DFT results

formula; space group; case; observed; method; result
KSb(BO3)2; R-3; temperature: 300; -; r2SCAN; "largest principal value of the r2SCAN BTE lattice thermal conductivity tensor at room temperature 10.09 W/m·K; lowest directional κL at room temperature (r2SCAN) 1.82 W/m·K; κL,max/κL,min (r2SCAN, 300 K) 5.5; isotropic average of the lattice thermal conductivity tensor at room temperature without isotopic disorder (phonon Boltzmann equation, r2SCAN meta-GGA) 7.43 W/m·K; average relative linewidth ⟨Γ/ω⟩ at room temperature from the r2SCAN phonon Boltzmann equation 1.4 %; relative coherence contribution to the lattice thermal conductivity at room temperature (BTE, r2SCAN) 3 %"
Li2TiO3; Imm2; temperature: 300; -; r2SCAN; "largest principal value of the r2SCAN BTE lattice thermal conductivity tensor at room temperature 13.50 W/m·K; isotropic average of the lattice thermal conductivity tensor at room temperature without isotopic disorder (phonon Boltzmann equation, r2SCAN meta-GGA) 9.79 W/m·K; four-phonon contribution to the total scattering rate of heat-carrying phonons at room temperature (BTE, r2SCAN) 13 %; thermal-conductivity-weighted median phonon mean free path at room temperature from r2SCAN BTE calculations 19.5 nm"
NaLuGe; F-43m; temperature: 300, grain: 50; -; r2SCAN; "largest principal value of the r2SCAN BTE lattice thermal conductivity tensor at room temperature 9.48 W/m·K; smallest principal value of the lattice thermal conductivity tensor at room temperature from the Boltzmann transport equation with r²SCAN 9.48 W/m·K; ratio of maximum to minimum directional lattice thermal conductivity at room temperature from the Boltzmann transport equation with the r2SCAN functional 1.00; isotropic average of the lattice thermal conductivity tensor at room temperature without isotopic disorder (phonon Boltzmann equation, r2SCAN meta-GGA) 9.52 W/m·K; average relative linewidth ⟨Γ/ω⟩ at room temperature from the r2SCAN phonon Boltzmann equation 2.0 %; relative coherence contribution to the lattice thermal conductivity at room temperature (BTE, r2SCAN) 1 %"
PtSO4; C2/c; -; -; r2SCAN; "largest principal value of the r2SCAN BTE lattice thermal conductivity tensor at room temperature 16.26 W/m·K; thermal-conductivity-weighted median phonon mean free path at room temperature from r2SCAN BTE calculations 74.4 nm; isotropic average of the lattice thermal conductivity tensor at room temperature without isotopic disorder (phonon Boltzmann equation, r2SCAN meta-GGA) 13.68 W/m·K; four-phonon contribution to the total scattering rate of heat-carrying phonons at room temperature (BTE, r2SCAN) 16 %"
anatase TiO2; I41/amd; temperature: 300; -; r2SCAN; "largest principal value of the r2SCAN BTE lattice thermal conductivity tensor at room temperature 11.96 W/m·K; smallest principal value of the lattice thermal conductivity tensor at room temperature from the Boltzmann transport equation with r²SCAN 7.21 W/m·K; ratio of maximum to minimum directional lattice thermal conductivity at room temperature from the Boltzmann transport equation with the r2SCAN functional 1.66; isotropic average of the lattice thermal conductivity tensor at room temperature without isotopic disorder (phonon Boltzmann equation, r2SCAN meta-GGA) 10.41 W/m·K; average relative linewidth ⟨Γ/ω⟩ at room temperature from the r2SCAN phonon Boltzmann equation 3.8 %; thermal-conductivity-weighted median phonon mean free path at room temperature from r2SCAN BTE calculations 25.3 nm"
marcasite FeTe2; -; -; -; r2SCAN; "largest principal value of the r2SCAN BTE lattice thermal conductivity tensor at room temperature 19.41 W/m·K; thermal-conductivity-weighted median phonon mean free path at room temperature from r2SCAN BTE calculations 90.2 nm; isotropic average of the lattice thermal conductivity tensor at room temperature without isotopic disorder (phonon Boltzmann equation, r2SCAN meta-GGA) 19.80 W/m·K; four-phonon contribution to the total scattering rate of heat-carrying phonons at room temperature (BTE, r2SCAN) 3 %"
spinel MgRh2O4; Fd-3m; temperature: 300; -; r2SCAN; "largest principal value of the r2SCAN BTE lattice thermal conductivity tensor at room temperature 55.83 W/m·K; isotropic average of the lattice thermal conductivity tensor at room temperature without isotopic disorder (phonon Boltzmann equation, r2SCAN meta-GGA) 56.12 W/m·K; four-phonon contribution to the total scattering rate of heat-carrying phonons at room temperature (BTE, r2SCAN) 3 %; thermal-conductivity-weighted median phonon mean free path at room temperature from r2SCAN BTE calculations 205.2 nm"
Pb3SnSiS7; P63; temperature: 300; -; r2SCAN; "largest principal value of the r2SCAN BTE lattice thermal conductivity tensor at room temperature 0.74 W/m·K; isotropic average of the lattice thermal conductivity tensor at room temperature without isotopic disorder (phonon Boltzmann equation, r2SCAN meta-GGA) 0.52 W/m·K; four-phonon contribution to the total scattering rate of heat-carrying phonons at room temperature (BTE, r2SCAN) 20 %; thermal-conductivity-weighted median phonon mean free path at room temperature from r2SCAN BTE calculations 2.9 nm; lattice thermal conductivity along the a axis at room temperature from the Boltzmann transport equation with r2SCAN 0.38 W/m·K; r2SCAN lattice thermal conductivity κL in the b direction at room temperature from the phonon Boltzmann equation 0.38 W/m·K"
tetragonal AgGaS2; -; temperature: 300; -; r2SCAN; "largest principal value of the r2SCAN BTE lattice thermal conductivity tensor at room temperature 1.10 W/m·K; isotropic average of the lattice thermal conductivity tensor at room temperature without isotopic disorder (phonon Boltzmann equation, r2SCAN meta-GGA) 1.05 W/m·K; mean relative phonon linewidth at room temperature (r2SCAN) 3.6 %; off-diagonal share of κ_lat at room temperature with the r2SCAN meta-GGA 12 %; four-phonon contribution to the total scattering rate of heat-carrying phonons at room temperature (BTE, r2SCAN) 31 %; thermal-conductivity-weighted median phonon mean free path at room temperature from r2SCAN BTE calculations 13.4 nm"
Rh2O3(II); -; temperature: 300; -; r2SCAN; "largest principal value of the r2SCAN BTE lattice thermal conductivity tensor at room temperature 51.62 W/m·K; isotropic average of the lattice thermal conductivity tensor at room temperature without isotopic disorder (phonon Boltzmann equation, r2SCAN meta-GGA) 48.49 W/m·K; mean relative phonon linewidth at room temperature (r2SCAN) 0.4 %; four-phonon contribution to the total scattering rate of heat-carrying phonons at room temperature (BTE, r2SCAN) 2 %; thermal-conductivity-weighted median phonon mean free path at room temperature from r2SCAN BTE calculations 122.6 nm"
Li3SrCuN2; I41md; -; -; r2SCAN; "largest principal value of the r2SCAN BTE lattice thermal conductivity tensor at room temperature 9.65 W/m·K; thermal-conductivity-weighted median phonon mean free path at room temperature from r2SCAN BTE calculations 13.4 nm; isotropic average of the lattice thermal conductivity tensor at room temperature without isotopic disorder (phonon Boltzmann equation, r2SCAN meta-GGA) 7.48 W/m·K; four-phonon contribution to the total scattering rate of heat-carrying phonons at room temperature (BTE, r2SCAN) 8 %"
LiHgAlF6; P-31c; temperature: 300; -; r2SCAN; "largest principal value of the r2SCAN BTE lattice thermal conductivity tensor at room temperature 3.04 W/m·K; smallest principal value of the lattice thermal conductivity tensor at room temperature from the Boltzmann transport equation with r²SCAN 2.82 W/m·K; ratio of maximum to minimum directional lattice thermal conductivity at room temperature from the Boltzmann transport equation with the r2SCAN functional 1.08; isotropic average of the lattice thermal conductivity tensor at room temperature without isotopic disorder (phonon Boltzmann equation, r2SCAN meta-GGA) 2.90 W/m·K; mean relative phonon linewidth at room temperature (r2SCAN) 4.8 %; off-diagonal share of κ_lat at room temperature with the r2SCAN meta-GGA 16 %"
NaLuS2; R-3m; temperature: 300; -; r2SCAN; "largest principal value of the r2SCAN BTE lattice thermal conductivity tensor at room temperature 5.67 W/m·K; isotropic average of the lattice thermal conductivity tensor at room temperature without isotopic disorder (phonon Boltzmann equation, r2SCAN meta-GGA) 4.59 W/m·K; four-phonon contribution to the total scattering rate of heat-carrying phonons at room temperature (BTE, r2SCAN) 9 %; thermal-conductivity-weighted median phonon mean free path at room temperature from r2SCAN BTE calculations 19.6 nm"
CsCdSb; P63/mmc; temperature: 300; -; r2SCAN; "largest principal value of the r2SCAN BTE lattice thermal conductivity tensor at room temperature 1.43 W/m·K; smallest principal value of the lattice thermal conductivity tensor at room temperature from the Boltzmann transport equation with r²SCAN 0.65 W/m·K; ratio of maximum to minimum directional lattice thermal conductivity at room temperature from the Boltzmann transport equation with the r2SCAN functional 2.19; isotropic average of the lattice thermal conductivity tensor at room temperature without isotopic disorder (phonon Boltzmann equation, r2SCAN meta-GGA) 1.18 W/m·K; average relative linewidth ⟨Γ/ω⟩ at room temperature from the r2SCAN phonon Boltzmann equation 2.9 %; relative coherence contribution to the lattice thermal conductivity at room temperature (BTE, r2SCAN) 3 %"
Ca3UN4; Cmmm; temperature: 300; -; r²SCAN+rVV10; "largest principal value of the r2SCAN BTE lattice thermal conductivity tensor at room temperature 10.24 W/m·K; vdW-corrected r2SCAN phonon thermal conductivity κph in the direction of poorest heat conduction at room temperature 7.61 W/m·K; κ_lat anisotropy (most conductive over least conductive direction) at room temperature in r2SCAN with a dispersion correction 1.3; isotropic average of the lattice thermal conductivity tensor at room temperature without isotopic disorder (phonon Boltzmann equation, r2SCAN meta-GGA) 9.04 W/m·K; mean fractional phonon linewidth ⟨Γ/ω⟩ at room temperature from vdW-corrected r²SCAN 2.0 %; relative coherence contribution to the lattice thermal conductivity at room temperature (BTE, r2SCAN) 4 %"
NaAlSi2S6; Cc; temperature: 300; -; r2SCAN; "largest principal value of the r2SCAN BTE lattice thermal conductivity tensor at room temperature 1.53 W/m·K; isotropic average of the lattice thermal conductivity tensor at room temperature without isotopic disorder (phonon Boltzmann equation, r2SCAN meta-GGA) 1.21 W/m·K; four-phonon contribution to the total scattering rate of heat-carrying phonons at room temperature (BTE, r2SCAN) 16 %; thermal-conductivity-weighted median phonon mean free path at room temperature from r2SCAN BTE calculations 20.7 nm"
Al2WO6; P-31m; temperature: 300; -; r2SCAN; "largest principal value of the r2SCAN BTE lattice thermal conductivity tensor at room temperature 25.39 W/m·K; isotropic average of the lattice thermal conductivity tensor at room temperature without isotopic disorder (phonon Boltzmann equation, r2SCAN meta-GGA) 22.68 W/m·K; four-phonon contribution to the total scattering rate of heat-carrying phonons at room temperature (BTE, r2SCAN) 2 %; thermal-conductivity-weighted median phonon mean free path at room temperature from r2SCAN BTE calculations 64.8 nm"
Pb2YSbO6; C2/c; temperature: 300; -; r2SCAN; "largest principal value of the r2SCAN BTE lattice thermal conductivity tensor at room temperature 1.55 W/m·K; smallest principal value of the lattice thermal conductivity tensor at room temperature from the Boltzmann transport equation with r²SCAN 1.28 W/m·K; ratio of maximum to minimum directional lattice thermal conductivity at room temperature from the Boltzmann transport equation with the r2SCAN functional 1.21; isotropic average of the lattice thermal conductivity tensor at room temperature without isotopic disorder (phonon Boltzmann equation, r2SCAN meta-GGA) 1.41 W/m·K; mean relative phonon linewidth at room temperature (r2SCAN) 5.2 %; off-diagonal share of κ_lat at room temperature with the r2SCAN meta-GGA 34 %"
LaYO2Te; P4/nmm; temperature: 300; -; r²SCAN+rVV10; "largest principal value of the r2SCAN BTE lattice thermal conductivity tensor at room temperature 7.90 W/m·K; vdW-corrected r2SCAN phonon thermal conductivity κph in the direction of poorest heat conduction at room temperature 2.69 W/m·K; κ_lat anisotropy (most conductive over least conductive direction) at room temperature in r2SCAN with a dispersion correction 2.9; isotropic average of the lattice thermal conductivity tensor at room temperature without isotopic disorder (phonon Boltzmann equation, r2SCAN meta-GGA) 6.24 W/m·K; mean fractional phonon linewidth ⟨Γ/ω⟩ at room temperature from vdW-corrected r²SCAN 1.6 %; relative coherence contribution to the lattice thermal conductivity at room temperature (BTE, r2SCAN) 2 %"
ScAl3O3N2; P63/mmc; temperature: 300, grain: 20; -; r2SCAN; "largest principal value of the r2SCAN BTE lattice thermal conductivity tensor at room temperature 30.68 W/m·K; isotropic average of the lattice thermal conductivity tensor at room temperature without isotopic disorder (phonon Boltzmann equation, r2SCAN meta-GGA) 29.00 W/m·K; four-phonon contribution to the total scattering rate of heat-carrying phonons at room temperature (BTE, r2SCAN) 4 %; thermal-conductivity-weighted median phonon mean free path at room temperature from r2SCAN BTE calculations 71.8 nm"
BN; F-43m; temperature: 300; thermal conductivity = 748 W/(m K) (cubic, 300 K); r2SCAN; "largest principal value of the r2SCAN BTE lattice thermal conductivity tensor at room temperature 850.32 W/m·K; isotropic average of the lattice thermal conductivity tensor at room temperature without isotopic disorder (phonon Boltzmann equation, r2SCAN meta-GGA) 1881.94 W/m·K; four-phonon contribution to the total scattering rate of heat-carrying phonons at room temperature (BTE, r2SCAN) 1 %; thermal-conductivity-weighted median phonon mean free path at room temperature from r2SCAN BTE calculations 316.8 nm; lattice thermal conductivity along the a axis at room temperature from the Boltzmann transport equation with r2SCAN 850.32 W/m·K; r2SCAN lattice thermal conductivity κL in the b direction at room temperature from the phonon Boltzmann equation 850.32 W/m·K"
NdTaO4; C2/c; temperature: 300; -; r2SCAN; "largest principal value of the r2SCAN BTE lattice thermal conductivity tensor at room temperature 4.93 W/m·K; isotropic average of the lattice thermal conductivity tensor at room temperature without isotopic disorder (phonon Boltzmann equation, r2SCAN meta-GGA) 4.25 W/m·K; four-phonon contribution to the total scattering rate of heat-carrying phonons at room temperature (BTE, r2SCAN) 9 %; thermal-conductivity-weighted median phonon mean free path at room temperature from r2SCAN BTE calculations 15.1 nm"
Sr2ScSbO6; P21/c; temperature: 300; -; r2SCAN; "largest principal value of the r2SCAN BTE lattice thermal conductivity tensor at room temperature 3.80 W/m·K; isotropic average of the lattice thermal conductivity tensor at room temperature without isotopic disorder (phonon Boltzmann equation, r2SCAN meta-GGA) 3.47 W/m·K; four-phonon contribution to the total scattering rate of heat-carrying phonons at room temperature (BTE, r2SCAN) 13 %; thermal-conductivity-weighted median phonon mean free path at room temperature from r2SCAN BTE calculations 17.6 nm"
RhBO3; R-3c; temperature: 300, grain: 20; -; r2SCAN; "largest principal value of the r2SCAN BTE lattice thermal conductivity tensor at room temperature 65.61 W/m·K; isotropic average of the lattice thermal conductivity tensor at room temperature without isotopic disorder (phonon Boltzmann equation, r2SCAN meta-GGA) 63.47 W/m·K; four-phonon contribution to the total scattering rate of heat-carrying phonons at room temperature (BTE, r2SCAN) 3 %; thermal-conductivity-weighted median phonon mean free path at room temperature from r2SCAN BTE calculations 153.2 nm"